DFT results

Crystal & Case & Method & Remark & Result \\
\hline
amorphous In-Ga oxide (In:Ga = 2:1) & Ga atom (bonded to 6 O; 3.94 Å from the defect) at interstitial H (charge -1; as H on metal; nearest metals In at 1.9 Å, In at 1.9 Å, Ga at 2.6 Å, In at 3.2 Å and Ga at 3.3 Å) & HSE06 on r2SCAN geometries & such values missed their lab check; a learned potential made the glass; usually not the lowest form at this charge; includes a lasting rearrangement of the glass & ⁷¹Ga quadrupole coupling constant (C_Q) -13.0 MHz \\
amorphous Ga-Zn oxide (Ga:Zn = 5:1) & Ga atom (neighbours O at 1.86, 1.87 and 1.93 Å; H at 1.53 Å; nearest metal Ga at 2.81 Å; 1.53 Å from the defect) at interstitial H (charge -1; as H on metal; nearest metals Ga at 1.5 Å, Zn at 2.2 Å, Ga at 2.7 Å, Ga at 3.0 Å and Ga at 3.3 Å) & r2SCAN meta-GGA & such values missed their lab check; a learned potential made the glass; usually not the lowest form at this charge; includes a lasting rearrangement of the glass & ⁷¹Ga quadrupole coupling constant (C_Q) -32.2 MHz; quadrupole asymmetry parameter η 0.71 \\
amorphous In-Ga-O with In:Ga = 1:2 & Ga atom (bonded to 5 O at 1.83 to 2.28 Å), no defects, quench #6 & r2SCAN with semicore states & such values missed their lab check; a learned potential made the glass & ⁷¹Ga quadrupole coupling constant (C_Q) 16.7 MHz \\
amorphous In-Ga oxide (In:Ga = 1:5) & Ga atom (neighbours O at 1.82, 1.83 and 1.86 Å; H at 1.61 Å; nearest metal Ga at 3.02 Å; 1.61 Å from the defect) at an O vacancy holding one H (charge +1; as H on metal; the missing O was bonded to 1 In and 2 Ga; nearest metals Ga at 1.7 Å, In at 2.1 Å, Ga at 2.3 Å, Ga at 3.2 Å and Ga at 3.4 Å) & r2SCAN meta-GGA & such values missed their lab check; a learned potential made the glass & ⁷¹Ga quadrupole coupling constant (C_Q) -17.3 MHz; quadrupole asymmetry parameter η 0.75 \\
non-crystalline Ga$_{2}$O$_{3}$ & Ga atom (bonded to 5 O; 3.27 Å from the defect) at interstitial H (charge -1; as H on metal; nearest metals Ga at 1.5 Å, Ga at 2.4 Å, Ga at 3.1 Å, Ga at 3.2 Å and Ga at 3.3 Å) & LAK on r2SCAN geometries & such values missed their lab check; a learned potential made the glass; usually not the lowest form at this charge & ⁷¹Ga quadrupole coupling constant (C_Q) 7.6 MHz \\
amorphous Ga-Zn-O with Ga:Zn = 1:2 & Ga atom (bonded to 4 O at 1.79 to 1.89 Å), no defects, quench #6 & LAK on r2SCAN geometries & such values missed their lab check; a learned potential made the glass; the sign means little, as η is near 1 & ⁷¹Ga quadrupole coupling constant (C_Q) -18.3 MHz \\
In-Ga-Zn oxide (amorphous, 1:4:1 metal atomic ratio) & Ga atom (bonded to 6 O; 4.00 Å from the defect) at interstitial H (charge -1; as a hydroxyl; nearest metals Ga at 2.4 Å, Ga at 2.6 Å, Zn at 2.7 Å, Ga at 2.8 Å and In at 3.0 Å) & LAK on r2SCAN geometries & such values missed their lab check; a learned potential made the glass; it may ionize in a larger cell; metals trap two of the electrons, and in HSE06 such forms are almost never as stable as charge +1 & ⁷¹Ga quadrupole coupling constant (C_Q) 9.3 MHz \\
amorphous In-Ga-O with In:Ga = 1:1 & Ga atom (bonded to 5 O and 1 H; to 4 O without the defect; 1.97 Å from the defect) at an O vacancy with one H 2.1 Å away (charge -1; as H on metal; the missing O was bonded to 3 Ga; the metals nearest to the vacant site are Ga at 1.7 Å, In at 1.7 Å, Ga at 2.7 Å, Ga at 3.3 Å and Ga at 3.4 Å) & r2SCAN meta-GGA & such values missed their lab check; a learned potential made the glass; metals trap two of the electrons, and in HSE06 such forms are almost never as stable as charge +1; includes a lasting rearrangement of the glass & ⁷¹Ga quadrupole coupling constant (C_Q) 7.3 MHz; quadrupole asymmetry parameter η 0.82 \\
amorphous Ga-Zn-O with Ga:Zn = 2:1 & Ga atom (bonded to 4 O; to 5 O without the defect; 1.96 Å from the defect) at an O vacancy (charge 0; the missing O was bonded to 3 Ga; nearest metals Ga at 1.4 Å, Ga at 1.6 Å, Ga at 2.0 Å, Zn at 3.4 Å and Ga at 3.5 Å) & LAK on r2SCAN geometries & such values missed their lab check; a learned potential made the glass & ⁷¹Ga quadrupole coupling constant (C_Q) 37.4 MHz \\
amorphous In-Ga-Zn oxide (In:Ga:Zn = 1:2:1) & Ga atom (with a share of the trapped electrons; neighbours O at 1.89, 1.97 and 2.02 Å; H at 2.05 Å; nearest metal Ga at 2.40 Å; 1.69 Å from the defect) at an O vacancy holding one H (charge -1; as H on metal; the missing O was bonded to 1 In and 2 Ga; nearest metals Ga at 1.7 Å, Ga at 2.1 Å, Ga at 2.5 Å, In at 3.2 Å and In at 3.4 Å) & LAK on r2SCAN geometries & such values missed their lab check; a learned potential made the glass; metals trap two of the electrons, and in HSE06 such forms are almost never as stable as charge +1; includes a lasting rearrangement of the glass & ⁷¹Ga quadrupole coupling constant (C_Q) -34.1 MHz; quadrupole asymmetry parameter η 0.26 \\
amorphous Ga-Zn oxide (Ga:Zn = 1:1) & Ga atom (with a share of the trapped electrons; neighbours O at 1.89 and 1.96 Å; H at 1.64 Å; nearest metal Ga at 2.49 Å; 1.23 Å from the defect) at an O vacancy holding one H (charge -1; as H on metal; the missing O was bonded to 2 Ga and 1 Zn; nearest metals Ga at 1.2 Å, Ga at 1.8 Å, Zn at 2.1 Å, Ga at 3.4 Å and Ga at 3.7 Å) & LAK on r2SCAN geometries & such values missed their lab check; a learned potential made the glass; metals trap two of the electrons & ⁷¹Ga quadrupole coupling constant (C_Q) 19.8 MHz; quadrupole asymmetry parameter η 0.78 \\
In-Ga-Zn oxide (amorphous, 2:3:1 metal atomic ratio) & Ga atom (bonded to 4 O; to 5 O without the defect; 3.01 Å from the defect) at interstitial H (charge -1; as H on metal; nearest metals Ga at 1.9 Å, In at 1.9 Å, Ga at 3.0 Å, Ga at 3.2 Å and Ga at 3.3 Å) & HSE06 on r2SCAN geometries & such values missed their lab check; a learned potential made the glass; usually not the lowest form at this charge & ⁷¹Ga quadrupole coupling constant (C_Q) -7.8 MHz \\
In-Ga-Zn oxide (amorphous, 3:2:1 metal atomic ratio) & Ga atom (bonded to 4 O; 3.51 Å from the defect) at an O vacancy holding one H (charge +1; as H on metal; the missing O was bonded to 1 In, 2 Ga and 1 Zn; nearest metals Ga at 1.9 Å, In at 2.4 Å, Zn at 2.5 Å, Ga at 2.6 Å and Ga at 3.5 Å) & HSE06 on r2SCAN geometries & such values missed their lab check; a learned potential made the glass & ⁷¹Ga quadrupole coupling constant (C_Q) 4.3 MHz \\
In-Ga-Zn oxide (amorphous, 4:1:1 metal atomic ratio) & Ga atom (bonded to 4 O at 1.83 to 1.89 Å), no defects, quench #5 & r2SCAN with semicore states & such values missed their lab check; a learned potential made the glass; the sign means little, as η is near 1 & ⁷¹Ga quadrupole coupling constant (C_Q) 8.3 MHz \\
amorphous Ga-Zn-O with Ga:Zn = 1:5 & Ga atom (bonded to 4 O; 3.61 Å from the defect) at an O vacancy holding one H (charge +1; as H on metal; the missing O was bonded to 4 Zn; nearest metals Zn at 1.9 Å, Zn at 2.0 Å, Zn at 2.0 Å, Zn at 2.4 Å and Zn at 3.1 Å) & HSE06 on r2SCAN geometries & such values missed their lab check; a learned potential made the glass & ⁷¹Ga quadrupole coupling constant (C_Q) -13.9 MHz \\